Calculations on RuO4 adsorbed on bare Pt(111) (coverage 0.94 per nm², intact) with rev-vdW-DF2 (remark: the same calculation in r2SCAN+rVV10 missed its lab check) yield an E_slab+ads − E_slab − E_ads,free of -1.84 eV.
Calculations on Si2H6* on I-precovered Mo(321), 6.3 I nm⁻² (simulation cell of 1.11 nm² in the surface plane) with optB88-vdW//rev-vdW-DF2 (remark: the same calculation in rev-vdW-DF2 missed its lab check on clean surfaces; the layer rearranges into a higher form than its reference, and a lower one may exist; an adsorbate has partly split; an adsorbed state may be short-lived; it may split as it lands) yield a chemisorption or physisorption energy (negative if bound) of -1.25 eV and an adsorption energy relative to that on the clean surface (positive = destabilized) of 1.28 eV.